Calculated properties

At the r2SCAN+rVV10 level, Sr5Zr2Ti2NbN10 [P4] shows an elastic shear modulus of 49 GPa and a Young's modulus (Y) of 131 GPa.
At the r2SCAN level, Zn2GaPS2 [Cmc21] shows an elastic shear modulus of 41 GPa and a Young's modulus (Y) of 104 GPa.
At the PBEsol level, ZrZn3 [P63/mmc, hexagonal] shows an elastic shear modulus of 45 GPa and a Young's modulus (Y) of 119 GPa.
At the r2SCAN+U level, cubic BaFeO3 shows an elastic shear modulus of 95 GPa and a Young's modulus (Y) of 235 GPa.
According to r2SCAN, IrZnTl2 [P42/mnm, tetragonal] has an elastic shear modulus of 45 GPa and a Young's modulus (Y) of 116 GPa.
At the r2SCAN level, KZnGaSi3As2Se [P3m1, trigonal] shows an elastic shear modulus of 32 GPa and a Young's modulus (Y) of 79 GPa.
At the r2SCAN+U level, Mg3Ni4O8 [P1, triclinic] shows an elastic shear modulus of 101 GPa and a Young's modulus (Y) of 253 GPa.
According to r2SCAN, Sc4N3 [C2/m, monoclinic] has an elastic shear modulus of 113 GPa and a Young's modulus (Y) of 272 GPa.
According to r2SCAN+U, LiFe2GaRh2O8 [P212121, orthorhombic] has an elastic shear modulus of 69 GPa and a Young's modulus (Y) of 183 GPa.
At the r2SCAN level, V2CSb [P63/mmc, hexagonal] shows an elastic shear modulus of 58 GPa and a Young's modulus (Y) of 154 GPa.
At the r2SCAN level, TaW2N [P4/nmm, tetragonal] shows an elastic shear modulus of 188 GPa and a Young's modulus (Y) of 476 GPa.
At the r2SCAN level, PrFeN2 [Cmcm, orthorhombic] shows an elastic shear modulus of 83 GPa and a Young's modulus (Y) of 212 GPa.
According to r2SCAN, titanite-type CaAlSiO4F has an elastic shear modulus of 83 GPa and a Young's modulus (Y) of 207 GPa.
According to r2SCAN+rVV10, TmRhTe [F-43m, cubic] has an elastic shear modulus of 53 GPa and a Young's modulus (Y) of 138 GPa.
According to r2SCAN+rVV10, K3AgAl4O8 [P21/c] has an elastic shear modulus of 44 GPa and a Young's modulus (Y) of 112 GPa.
At the r2SCAN level, In3Ga4 [Pbcm, orthorhombic] shows an elastic shear modulus of 9 GPa and a Young's modulus (Y) of 26 GPa.
According to r2SCAN, Mg2Zn [Pnnm] has an elastic shear modulus of 14 GPa and a Young's modulus (Y) of 39 GPa.
At the r2SCAN+rVV10 level, HfOS [Pnma, orthorhombic] shows an elastic shear modulus of 70 GPa and a Young's modulus (Y) of 173 GPa.
According to r2SCAN+U, Mg3NiSi2O8 [R-3m, rhombohedral] has an elastic shear modulus of 124 GPa and a Young's modulus (Y) of 309 GPa.
At the PBEsol level, Zr5Al3 [I4/mcm, tetragonal] shows an elastic shear modulus of 44 GPa and a Young's modulus (Y) of 117 GPa.
At the r2SCAN+rVV10 level, K3(O2)I [P4/mmm, tetragonal] shows an elastic shear modulus of 15 GPa and a Young's modulus (Y) of 38 GPa.
At the r2SCAN+rVV10 level, KCu2VTe4 [Ama2, orthorhombic] shows an elastic shear modulus of 10 GPa and a Young's modulus (Y) of 26 GPa.
According to r2SCAN, SrCa2Al2Ge2 [Immm, orthorhombic] has an elastic shear modulus of 38 GPa and a Young's modulus (Y) of 91 GPa.
At the r2SCAN level, MnFe3Co4 [Im-3m] shows an elastic shear modulus of 125 GPa and a Young's modulus (Y) of 311 GPa.